Simulation summary

Calculations on the reaction O-H* + MoCl5 → O-MoCl4* + HCl at a full inhibitor layer of hexafluoroacetylacetone (enol) (bound by Hhfac + OH* → C5HO2F6* + H2O; 2.7 per nm²), less one molecule per cell, on amorphous Al₂O₃ with 7.2×10¹⁴ OH/cm² (cell footprint 1.11 nm²) with HSE06-D3(BJ)//r²SCAN+rVV10 (remark: not checked against measurements; one patch of a glass that a learned potential made; the slab has a lower form) yield a TS energy relative to separated reactants of -0.24 eV, a surface reaction barrier starting from the adsorbed state of 0.60 eV, a transition-state energy difference between the inhibited and uninhibited surfaces (inhibited − uninhibited, each at its best site) of 1.20 eV, an energy of the adsorbed products relative to the separated reactants of -0.27 eV and a ΔE, separated reactants → separated products of -0.73 eV.
Calculations on the reaction Hf(NMe2)4 → Hf(NMe2)3* + NMe2* (Hf(NMe2)4 = tetrakis(dimethylamido)hafnium) at a full inhibitor layer of 1,3-dimethylimidazol-2-ylidene (bound by IMe → C5H7N2* + ½ H2; 3.4 per nm²), less one molecule per cell, on clean Cu(111) (cell footprint 1.48 nm²) with r²SCAN+rVV10 (remark: not checked against measurements; the inhibitors move aside, over an unknown barrier) yield a TS energy relative to separated reactants of 1.55 eV, a surface reaction barrier starting from the adsorbed state of 2.63 eV and an energy of the adsorbed products relative to the separated reactants of 1.29 eV.
Calculations on the reaction [C6H5N]H* + MoCl5 → [C6H5N]MoCl4* + HCl at a full inhibitor layer of aniline (bound by aniline → C6H6N* + H*; 1.4 per nm²), less one molecule per cell, on dried amorphous SiO2, with strained, exposed Si and 1.4 free OH per nm² (1.45 nm² cell) with r²SCAN+rVV10 (remark: not checked against measurements; one patch of a glass that a learned potential made; the slab has a lower form) yield a TS energy relative to separated reactants of 0.92 eV, a surface reaction barrier starting from the adsorbed state of 1.94 eV, an energy of the adsorbed products relative to the separated reactants of -0.35 eV and a ΔE, separated reactants → separated products of -0.08 eV.
With r²SCAN+rVV10, we obtain for the reaction Ru(EtCp)2 → C14H17Ru* + H* (by C-H scission; Ru(EtCp)2 = bis(ethylcyclopentadienyl)ruthenium) at a full inhibitor layer of 1,2-ethanedithiol (bound by ethanedithiol → C2H5S2* + ½ H2; 3.2 per nm²), less one molecule per cell, on clean Ru(0001) (cell footprint 1.57 nm²) (remark: not checked against measurements) a TS energy relative to separated reactants of -0.65 eV, a surface reaction barrier starting from the adsorbed state of 0.59 eV, a transition-state energy difference between the inhibited and uninhibited surfaces (inhibited − uninhibited, each at its best site) of 1.65 eV and an energy of the adsorbed products relative to the separated reactants of -1.48 eV.